crystal; space group; case; method; result
HfZrNb2N4; P-6m2; -; DFT-r2SCAN; "lattice constant a 3.050 Å; lattice constant c 11.12 Å"
Ta3Nb4C2N5; P3m1; S(N) (site 1 of 5), 20% S doping; DFT-PBEsol; density of states within about 0.4 eV of the Fermi level 0.358 states/eV per atom